mBEEF gives RbMg<sub>3</sub>CdP<sub>3</sub> in Pmm2, No. 25 an electron band mass of 0.42 m_0.
r²SCAN+D3(BJ) gives a 2D form of LiH<sub>2</sub>N in C2/c, No. 15 (1 layer) (remark: doubtful: two programs disagree under rVV10) an electron band mass of 0.69 m_0.
r²SCAN gives ordered K<sub>0.25</sub>Li<sub>1.75</sub>O in P-43m, No. 215 an electron band mass of 0.61 m_0.
GGA-PBEsol predicts that SnZrS<sub>3</sub> in Pnma, No. 62 has an electron band mass of 0.73 m_0.
optPBE-vdW predicts that Ca<sub>3</sub>STe<sub>2</sub> in P6<sub>3</sub>/mmc, No. 194 has an electron band mass of 0.48 m_0.
r²SCAN predicts that ordered Na<sub>0.5</sub>Li<sub>0.5</sub>O in P6<sub>3</sub>/mmc, No. 194 has an electron band mass of 0.59 m_0.
AM05 gives Mg<sub>2</sub>ZnV<sub>2</sub>O<sub>8</sub> in C2/m, No. 12 (remark: doubtful) an electron band mass of 4.24 m_0.
r²SCAN predicts that Cd2Zn4STeSe4 in Cm has an electron band mass of 0.12 m_0.
r²SCAN predicts that La<sub>2</sub>YLuO<sub>4</sub>Te<sub>2</sub> in Amm2, No. 38 has an electron band mass of 3.66 m_0.
GGA-PBEsol gives B5P2AsSb2 in C2 (remark: doubtful) an electron band mass of 0.29 m_0.
r²SCAN predicts that ordered FrBr<sub>0.8</sub>I<sub>0.2</sub> in Immm, No. 71 has an electron band mass of 0.34 m_0.
r²SCAN predicts that BaReF<sub>6</sub> in R-3m, No. 166 (remark: doubtful) has an electron band mass of 4.17 m_0.
rVV10 predicts that a 2D form of Bi<sub>2</sub>SSeI<sub>2</sub> in Pm, No. 6 (3 layers) has an electron band mass of 0.21 m_0.
r²SCAN gives aluminum antimonate in Pnc2, No. 30 an electron band mass of 0.33 m_0.
optPBE-vdW predicts that MgCd2Zn2Se5 in R3m has an electron band mass of 0.09 m_0.
r²SCAN gives Ag<sub>3</sub>Al<sub>2</sub>GaS<sub>6</sub> in P31m, No. 157 (remark: doubtful) an electron band mass of 0.42 m_0.